Calculated properties

With r2SCAN0, we obtain for orthorhombic Mg2Pb3SSe3Te in Imm2 (remark: doubtful: it includes the strain energy of another functional's geometry) an E_mix (ref. Mg2Pb3Se3Te2 and Mg2Pb3Se3S2, both Imm2) of 9.392 meV/atom.